Simulation summary

When W4Mo5 in I4/mmm is calculated with r²SCAN, the reflectance (450 nm) is 57 %, the reflectance (550 nm) is 58 %, the reflectance (633 nm) is 58 % and the reflectance (650 nm) is 58 %. We ran r²SCAN on Sc7Ir2Te2 in Imm2, orthorhombic and found that its states at the Fermi level is 0.57 per eV per atom. We ran r²SCAN on LaFeRhP2 in I-4m2, tetragonal and found that its volume is 17.4 Å³ per atom. When Ba2In3Bi5 in Ibam, orthorhombic is calculated with r2SCAN+rVV10, the electrons per atom (filled shells, Ba 5p) is 6.0, the band centre from the Fermi level (filled shells, Ba 5p) is -14.57 eV, the electrons per atom (filled shells, In 5s) is 1.3, the band centre from the Fermi level (filled shells, In 5s) is -5.57 eV, the electrons per atom (filled shells, In 5p) is 2.0 and the electrons per atom (filled shells, Bi 6s) is 1.8. We ran r2SCAN+U on Na2CoSi4O10 in P-1, triclinic and found that its electron density of states mass is 0.94 m_e, its effective density of conduction states at 300 K is 2.3e+19 per cm³, its distance to the next conduction band of its spin is 0.03 eV, its distance to the conduction bottom of the other spin is 0.05 eV, its hole density of states mass is 12 m_e and its effective density of valence states at 300 K is 1e+21 per cm³. When niobium indium carbide in R3m, rhombohedral is calculated with r²SCAN, the elastic constant (C11) is 313 GPa, the elastic constant (C12) is 80.0 GPa, the elastic constant (C13) is 111 GPa, the elastic constant (C33) is 295 GPa, the elastic constant (C44) is 109 GPa and the elastic constant (C14) is -15.1 GPa. When Ta4FePt in P4/mcc, tetragonal is calculated with r²SCAN, the mean spins with what they induce (Fe) is 0.76 μB. We ran r2SCAN+rVV10 on C10H18I2O4Sn in C2/c, monoclinic and found that its hole mass (along c) is 0.92 m_e.